Computed values

Q: What does r2SCAN give for K$_4$Pb$_3$O$_8$ in R-3m, rhombohedral?
A: The hole mass (in the ab plane) is 4.2 m_e and the hole mass (along c) is 13 m_e.

Task: estimate the r2SCAN + spin-orbit coupling result for La$_2$SeS$_2$ in P-3m1, trigonal.
Answer: valence spin splitting 0.00 meV, valence spin splitting coefficient α 0.00 eV Å, conduction spin splitting 0.00 meV and conduction spin splitting coefficient α 0.00 eV Å

Q: What does r2SCAN+rVV10 give for zinc-blende CdTe?
A: The mean Bader basin volume (Cd) is 24.6 Å³ and the mean Bader basin volume (Te) is 44.7 Å³.

Task: estimate the r2SCAN result for AgSiF6 in P-1.
Answer: nearest neighbours (Si–F) 1.65 Å and nearest neighbours (Ag–F) 2.12 Å

Q: What does r2SCAN+rVV10 give for Cs$_2$CdSnI$_6$ in Fm-3m, cubic?
A: The energy above hull is 31 meV/atom, the cohesive energy is 2.59 eV/atom, the density is 4.75 g/cm³ and the formation energy with spin-orbit coupling is -1.069 eV/atom.

Q: What does r2SCAN + spin-orbit coupling give for TlScSiS4 in P21/m?
A: The valence spin splitting is 0.00 meV, the valence spin splitting coefficient α is 0.00 eV Å, the conduction spin splitting is 0.00 meV and the conduction spin splitting coefficient α is 0.00 eV Å.

Task: estimate the r2SCAN result for La$_5$CoIrAu$_2$ in Cmc2$_1$, orthorhombic.
Answer: formation energy -0.57 eV/atom

Q: What does r2SCAN give for BaPb$_3$Ti$_4$O$_{12}$ in Pmm2, orthorhombic?
A: The electrons per atom (filled shells, Ti 3d) is 2.0, the band centre from the valence band top (filled shells, Ti 3d) is -3.45 eV, the electrons per atom (filled shells, O 2p) is 4.9 and the band centre from the valence band top (filled shells, O 2p) is -2.68 eV.

Q: What does r2SCAN give for Zr6TiAs2 in P-62m?
A: The formation energy is -0.64 eV/atom.

Q: What does r2SCAN give for TiMn12 in P-4m2?
A: The magnetisation is 0.11 T and the spin polarisation at Fermi level is -8 %.

Q: What does r2SCAN+rVV10 give for C10H21Cl2N3OPt in P-1?
A: The nearest neighbours (N–H) is 1.03 Å, the nearest neighbours (H–C) is 1.09 Å, the nearest neighbours (C–O) is 1.24 Å, the nearest neighbours (N–C) is 1.33 Å, the nearest neighbours (N–Pt) is 2.03 Å and the nearest neighbours (Pt–Cl) is 2.32 Å.

Q: What does r2SCAN+U give for LiCrV(P2O7)2 in P1?
A: The hole mass (along a) is 2.6 m_e and the hole mass (at 21° from [01−1]) is 28 m_e.